Task: estimate the r2SCAN meta-GGA result for a Zn atom (bonded to 4 O; 3.38 Å from the defect) at an O vacancy (charge 0; the missing O was bonded to 1 In, 1 Ga and 2 Zn; nearest metals Zn at 1.8 Å, In at 1.9 Å, Zn at 1.9 Å, Ga at 2.5 Å and Zn at 3.4 Å) in amorphous In-Ga-Zn oxide (In:Ga:Zn = 1:1:2) (remark: such values missed their lab check; a learned potential made the glass).
Answer: C_Q(⁶⁷Zn) -24.6 MHz and η (EFG) 0.57

Q: What does LAK on r2SCAN geometries give for a Zn atom (bonded to 3 O and 1 H; to 4 O without the defect; 1.67 Å from the defect) at interstitial H (charge -1; as H on metal; nearest metals Zn at 1.6 Å, Zn at 1.7 Å, Zn at 2.8 Å, Ga at 3.0 Å and Zn at 3.1 Å) in amorphous GaZnO_x (Ga/Zn = 2/1) (remark: such values missed their lab check; a learned potential made the glass; usually not the lowest form at this charge; the sign means little, as η is near 1)?
A: The C_Q(⁶⁷Zn) is -19.3 MHz.

Q: What does LAK on r2SCAN geometries give for a Zn atom (bonded to 4 O; 3.97 Å from the defect) (the lower in coupling of 2 such) at an O vacancy (charge 0; the missing O was bonded to 1 Ga and 3 Zn; nearest metals Zn at 1.4 Å, Zn at 1.8 Å, Zn at 1.9 Å, Ga at 3.0 Å and Zn at 3.4 Å) in amorphous GaZnO_x (Ga/Zn = 1/5) (remark: such values missed their lab check; a learned potential made the glass; includes a lasting rearrangement of the glass)?
A: The C_Q(⁶⁷Zn) is -19.9 MHz.

Q: What does r2SCAN meta-GGA give for a Zn atom (bonded to 3 O and 1 H; to 4 O without the defect; 1.97 Å from the defect) at an O vacancy holding one H (charge -1; as H on metal; the missing O was bonded to 1 Ga and 3 Zn; nearest metals Ga at 1.8 Å, Zn at 2.0 Å, Zn at 2.0 Å, Zn at 2.6 Å and In at 3.3 Å) in non-crystalline In–Ga–Zn oxide with [In]:[Ga]:[Zn] = 1:3:6 (remark: such values missed their lab check; a learned potential made the glass; it may ionize in a larger cell; metals trap two of the electrons, and in HSE06 such forms are almost never as stable as charge +1)?
A: The C_Q(⁶⁷Zn) is 47.1 MHz and the η (EFG) is 0.84.

Task: estimate the LAK on r2SCAN geometries result for a Zn atom (bonded to 4 O; 2.53 Å from the defect) at interstitial H (charge -1; as H on metal; nearest metals In at 1.8 Å, Zn at 2.5 Å, Zn at 2.6 Å, Zn at 2.7 Å and Zn at 3.2 Å) in amorphous InZnO_x (In/Zn = 1/3) (remark: such values missed their lab check; a learned potential made the glass; usually not the lowest form at this charge).
Answer: C_Q(⁶⁷Zn) -16.4 MHz

Task: estimate the LAK on r2SCAN geometries result for a Zn atom (bonded to 4 O at 1.93 to 2.07 Å) in amorphous GaZnO_x (Ga/Zn = 1/1) (pristine, quenched model 8) (remark: such values missed their lab check; a learned potential made the glass).
Answer: C_Q(⁶⁷Zn) 15.5 MHz

Task: estimate the r2SCAN meta-GGA result for a Zn atom (bonded to 4 O; 3.63 Å from the defect) at an O vacancy (charge +2; the missing O was bonded to 2 Ga and 1 Zn; nearest metals Zn at 2.8 Å, Ga at 2.9 Å, Ga at 3.0 Å, Zn at 3.0 Å and Ga at 3.3 Å) in amorphous GaZnO_x (Ga/Zn = 1/2) (remark: such values missed their lab check; a learned potential made the glass; includes a lasting rearrangement of the glass).
Answer: C_Q(⁶⁷Zn) 22.5 MHz and η (EFG) 0.58

Q: What does HSE06 on r2SCAN geometries give for a Zn atom (bonded to 3 O; to 4 O without the defect; 1.84 Å from the defect) at an O vacancy with one H 2.5 Å away (charge -1; as H on metal; the missing O was bonded to 1 In and 3 Zn; the metals nearest to the vacant site are In at 1.6 Å, Zn at 1.8 Å, Zn at 1.8 Å, Zn at 2.1 Å and In at 3.4 Å) in amorphous In-Zn oxide (In:Zn = 1:2) (remark: such values missed their lab check; a learned potential made the glass; it may ionize in a larger cell; metals trap two of the electrons, and in HSE06 such forms are almost never as stable as charge +1)?
A: The C_Q(⁶⁷Zn) is -13.6 MHz.